We ran PBEsol on WC-type MoN and found that its mean density of states in a window of roughly ±0.4 eV centred on EF is 0.539 states/eV per atom. We ran HSEsol on cubic HfPd₃ in Pm3̄m, no. 221 and found that its mean density of states in a window of roughly ±0.4 eV centred on EF is 0.252 states/eV per atom.